Compound; Space group; Theory; Maximum spin magnetic moment on a single atom [μB]
Na2Mn2Si2O7; Ama2, No. 40; PBE+U; 4.580